Simulation summary

According to RPBE, the (001) surface of Ag2Li3 in No. 123 (remark: on the first side of (001), C next to Ag and Li, O to Li) has a final-state energy EFS for CO dissociation (adjacent fragments, RPBE) of -1.51 eV.